First-principles data

At the r2SCAN+U+rVV10 shifted to the HSE06 gap level, KSrFeBr5 [C2/c] shows an optical absorption edge at 1 μm⁻¹ (direct transitions only) of 3.92 eV, a calculated absorption onset energy minus bandgap of 0.29 eV, an optical absorption edge at 10 μm⁻¹ (direct transitions only) of 5.97 eV, a direct optical absorption coefficient α at λ = 589 nm of 0.00 per μm and an ideal PCE at 0.5 μm absorber thickness (direct transitions only) of 0.1 %. According to r2SCAN shifted to the HSE06 gap, monoclinic lanthanum tantalate (LaTaO$_{4}$) [P2/c] has an optical absorption edge at 1 μm⁻¹ (direct transitions only) of 5.85 eV, a calculated absorption onset energy minus bandgap of 0.30 eV, an optical absorption edge at 10 μm⁻¹ (direct transitions only) of 6.09 eV, a direct optical absorption coefficient α at λ = 589 nm of 0.00 per μm and an ideal PCE at 0.5 μm absorber thickness (direct transitions only) of 0.0 %. According to r2SCAN shifted to the HSE06 gap, Na5Ti2F13 [C2/m] has an optical absorption edge at 1 μm⁻¹ (direct transitions only) of 6.37 eV, a calculated absorption onset energy minus bandgap of 0.13 eV, an optical absorption edge at 10 μm⁻¹ (direct transitions only) of 6.92 eV, a direct optical absorption coefficient α at λ = 589 nm of 0.00 per μm and an ideal PCE at 0.5 μm absorber thickness (direct transitions only) of 0.0 %. At the r2SCAN shifted to the HSE06 gap + SOC level, orthorhombic CsK$_{2}$PbCl$_{5}$ [Immm] shows an optical absorption edge at 1 μm⁻¹ (direct transitions only) of 3.35 eV, a calculated absorption onset energy minus bandgap of 0.08 eV, an optical absorption edge at 10 μm⁻¹ (direct transitions only) of 3.35 eV, a direct optical absorption coefficient α at λ = 589 nm of 0.00 per μm and an ideal PCE at 0.5 μm absorber thickness (direct transitions only) of 1.9 %. At the r2SCAN shifted to the HSE06 gap level, orthorhombic CsSrRhF$_{6}$ [Imma] shows an optical absorption edge at 1 μm⁻¹ (direct transitions only) of 3.93 eV, a calculated absorption onset energy minus bandgap of 0.59 eV, an optical absorption edge at 10 μm⁻¹ (direct transitions only) of 3.99 eV, a direct optical absorption coefficient α at λ = 589 nm of 0.00 per μm and an ideal PCE at 0.5 μm absorber thickness (direct transitions only) of 0.5 %. According to r2SCAN+U+rVV10 shifted to the HSE06 gap, monoclinic Mn(NH$_{2}$SO$_{3}$)$_{2}$·4H$_{2}$O [P2$_{1}$/c] has an optical absorption edge at 1 μm⁻¹ (direct transitions only) of 7.55 eV, a calculated absorption onset energy minus bandgap of 1.90 eV, an optical absorption edge at 10 μm⁻¹ (direct transitions only) of 8.74 eV, a direct optical absorption coefficient α at λ = 589 nm of 0.00 per μm and an ideal PCE at 0.5 μm absorber thickness (direct transitions only) of 0.0 %. According to r2SCAN shifted to the HSE06 gap, hexagonal Ca$_{3}$(BO$_{3}$)P [P6$_{3}$/mmc] has an optical absorption edge at 1 μm⁻¹ (direct transitions only) of 3.38 eV, a calculated absorption onset energy minus bandgap of 0.08 eV, an optical absorption edge at 10 μm⁻¹ (direct transitions only) of 3.53 eV, a direct optical absorption coefficient α at λ = 589 nm of 0.00 per μm and an ideal PCE at 0.5 μm absorber thickness (direct transitions only) of 1.8 %. At the r2SCAN shifted to the HSE06 gap level, Mg2SeS [P3m1] shows an optical absorption edge at 1 μm⁻¹ (direct transitions only) of 3.93 eV, a calculated absorption onset energy minus bandgap of 0.07 eV, an optical absorption edge at 10 μm⁻¹ (direct transitions only) of 5.26 eV, a direct optical absorption coefficient α at λ = 589 nm of 0.00 per μm and an ideal PCE at 0.5 μm absorber thickness (direct transitions only) of 0.1 %. At the r2SCAN shifted to the HSE06 gap level, tetragonal BiAuF$_{6}$ [P4$_{1}$2$_{1}$2] shows an optical absorption edge at 1 μm⁻¹ (direct transitions only) of 3.04 eV, a calculated absorption onset energy minus bandgap of 0.07 eV, an optical absorption edge at 10 μm⁻¹ (direct transitions only) of 5.54 eV, a direct optical absorption coefficient α at λ = 589 nm of 0.00 per μm and an ideal PCE at 0.5 μm absorber thickness (direct transitions only) of 4.0 %. According to r2SCAN+U shifted to the HSE06 gap, rhombohedral Cs2F12Mo3Rb [R-3m, #166] has an optical absorption edge at 1 μm⁻¹ (direct transitions only) of 4.44 eV, a calculated absorption onset energy minus bandgap of 1.08 eV, an optical absorption edge at 10 μm⁻¹ (direct transitions only) of 7.40 eV, a direct optical absorption coefficient α at λ = 589 nm of 0.00 per μm and an ideal PCE at 0.5 μm absorber thickness (direct transitions only) of 0.1 %. According to r2SCAN+rVV10 shifted to the HSE06 gap, triclinic C$_{10}$H$_{8}$Cl$_{4}$N$_{2}$Zn [P$\bar{1}$] has an optical absorption edge at 1 μm⁻¹ (direct transitions only) of 4.67 eV, a calculated absorption onset energy minus bandgap of 0.18 eV, an optical absorption edge at 10 μm⁻¹ (direct transitions only) of 4.75 eV, a direct optical absorption coefficient α at λ = 589 nm of 0.00 per μm and an ideal PCE at 0.5 μm absorber thickness (direct transitions only) of 0.0 %. At the r2SCAN shifted to the HSE06 gap level, monoclinic InZrF$_{5}$ [P2$_{1}$/c] shows an optical absorption edge at 1 μm⁻¹ (direct transitions only) of 4.21 eV, a calculated absorption onset energy minus bandgap of 0.02 eV, an optical absorption edge at 10 μm⁻¹ (direct transitions only) of 4.24 eV, a direct optical absorption coefficient α at λ = 589 nm of 0.00 per μm and an ideal PCE at 0.5 μm absorber thickness (direct transitions only) of 0.0 %. According to r2SCAN shifted to the HSE06 gap, monoclinic GeLi2S4Zn [Pc, #7] has an optical absorption edge at 1 μm⁻¹ (direct transitions only) of 4.10 eV, a calculated absorption onset energy minus bandgap of 0.21 eV, an optical absorption edge at 10 μm⁻¹ (direct transitions only) of 4.33 eV, a direct optical absorption coefficient α at λ = 589 nm of 0.00 per μm and an ideal PCE at 0.5 μm absorber thickness (direct transitions only) of 0.0 %. At the r2SCAN+rVV10 shifted to the HSE06 gap level, monoclinic EuCl$_{3}$·6H$_{2}$O [P2/c] shows an optical absorption edge at 1 μm⁻¹ (direct transitions only) of 3.09 eV, a calculated absorption onset energy minus bandgap of 0.04 eV, an optical absorption edge at 10 μm⁻¹ (direct transitions only) of 3.19 eV, a direct optical absorption coefficient α at λ = 589 nm of 0.00 per μm and an ideal PCE at 0.5 μm absorber thickness (direct transitions only) of 3.5 %. At the r2SCAN+rVV10 shifted to the HSE06 gap level, KLiSeCl6 [P312] shows an optical absorption edge at 1 μm⁻¹ (direct transitions only) of 3.85 eV, a calculated absorption onset energy minus bandgap of 0.02 eV, an optical absorption edge at 10 μm⁻¹ (direct transitions only) of 3.86 eV, a direct optical absorption coefficient α at λ = 589 nm of 0.00 per μm and an ideal PCE at 0.5 μm absorber thickness (direct transitions only) of 0.2 %. At the r2SCAN shifted to the HSE06 gap level, delta-strontium metasilicate shows an optical absorption edge at 1 μm⁻¹ (direct transitions only) of 6.85 eV, a calculated absorption onset energy minus bandgap of 0.66 eV, an optical absorption edge at 10 μm⁻¹ (direct transitions only) of 7.94 eV, a direct optical absorption coefficient α at λ = 589 nm of 0.00 per μm and an ideal PCE at 0.5 μm absorber thickness (direct transitions only) of 0.0 %. According to r2SCAN shifted to the HSE06 gap, KNa2Tl3F6 [C2/m] has an optical absorption edge at 1 μm⁻¹ (direct transitions only) of 3.87 eV, a calculated absorption onset energy minus bandgap of 0.19 eV, an optical absorption edge at 10 μm⁻¹ (direct transitions only) of 4.08 eV, a direct optical absorption coefficient α at λ = 589 nm of 0.00 per μm and an ideal PCE at 0.5 μm absorber thickness (direct transitions only) of 0.1 %. According to r2SCAN shifted to the HSE06 gap, SrCa2MoO6 [P21/c] has an optical absorption edge at 1 μm⁻¹ (direct transitions only) of 4.01 eV, a calculated absorption onset energy minus bandgap of 0.33 eV, an optical absorption edge at 10 μm⁻¹ (direct transitions only) of 4.26 eV, a direct optical absorption coefficient α at λ = 589 nm of 0.00 per μm and an ideal PCE at 0.5 μm absorber thickness (direct transitions only) of 0.0 %. According to r2SCAN+rVV10 shifted to the HSE06 gap, orthorhombic CsAuS [Cmcm] has an optical absorption edge at 1 μm⁻¹ (direct transitions only) of 3.02 eV, a calculated absorption onset energy minus bandgap of 0.30 eV, an optical absorption edge at 10 μm⁻¹ (direct transitions only) of 4.02 eV, a direct optical absorption coefficient α at λ = 589 nm of 0.00 per μm and an ideal PCE at 0.5 μm absorber thickness (direct transitions only) of 3.7 %. According to r2SCAN+rVV10 shifted to the HSE06 gap, triclinic C$_{2}$H$_{2}$CuN$_{3}$ [P$\bar{1}$] has an optical absorption edge at 1 μm⁻¹ (direct transitions only) of 3.78 eV, a calculated absorption onset energy minus bandgap of 0.16 eV, an optical absorption edge at 10 μm⁻¹ (direct transitions only) of 4.58 eV, a direct optical absorption coefficient α at λ = 589 nm of 0.00 per μm and an ideal PCE at 0.5 μm absorber thickness (direct transitions only) of 0.3 %. According to r2SCAN shifted to the HSE06 gap, orthorhombic magnesium aluminum oxide (MgAl$_{2}$O$_{4}$) [Cmcm] has an optical absorption edge at 1 μm⁻¹ (direct transitions only) of 7.25 eV, a calculated absorption onset energy minus bandgap of 0.12 eV, an optical absorption edge at 10 μm⁻¹ (direct transitions only) of 8.24 eV, a direct optical absorption coefficient α at λ = 589 nm of 0.00 per μm and an ideal PCE at 0.5 μm absorber thickness (direct transitions only) of 0.0 %. According to r2SCAN+rVV10 shifted to the HSE06 gap, monoclinic C$_{3}$H$_{5}$N$_{5}$ [P2$_{1}$/c] has an optical absorption edge at 1 μm⁻¹ (direct transitions only) of 5.18 eV, a calculated absorption onset energy minus bandgap of 0.26 eV, an optical absorption edge at 10 μm⁻¹ (direct transitions only) of 5.24 eV, a direct optical absorption coefficient α at λ = 589 nm of 0.00 per μm and an ideal PCE at 0.5 μm absorber thickness (direct transitions only) of 0.0 %. At the r2SCAN+rVV10 shifted to the HSE06 gap level, trigonal LiCaYBr$_{6}$ [P$\bar{3}$1c] shows an optical absorption edge at 1 μm⁻¹ (direct transitions only) of 5.48 eV, a calculated absorption onset energy minus bandgap of 0.27 eV, an optical absorption edge at 10 μm⁻¹ (direct transitions only) of 5.56 eV, a direct optical absorption coefficient α at λ = 589 nm of 0.00 per μm and an ideal PCE at 0.5 μm absorber thickness (direct transitions only) of 0.0 %. According to r2SCAN+U shifted to the HSE06 gap, trigonal TlSrUCl$_{6}$ [P$\bar{3}$1c] has an optical absorption edge at 1 μm⁻¹ (direct transitions only) of 3.12 eV, a calculated absorption onset energy minus bandgap of 0.01 eV, an optical absorption edge at 10 μm⁻¹ (direct transitions only) of 3.46 eV, a direct optical absorption coefficient α at λ = 589 nm of 0.00 per μm and an ideal PCE at 0.5 μm absorber thickness (direct transitions only) of 3.2 %.